{"compound": "orthorhombic titanium nickel arsenide (TiNiAs)", "space_group": "No. 62", "method": "DFT-PBE", "net magnetic moment μ [μB/atom]": 0.00}
{"compound": "monoclinic calcium lutetium oxide (Ca3Lu4O9)", "space_group": "No. 12", "method": "DFT-r2SCAN", "net magnetic moment μ [μB/atom]": 0.00}
{"compound": "rhombohedral sodium lithium strontium phosphide (Na2Li2SrP2)", "space_group": "No. 166", "method": "LAK", "net magnetic moment μ [μB/atom]": 0.00}
{"compound": "HoAl2", "space_group": "Fd-3m", "method": "DFT-PBEsol", "remark": "4f moments left out", "net magnetic moment μ [μB/atom]": 0.00, "experiment": "saturation moment per atom 3.05 μB"}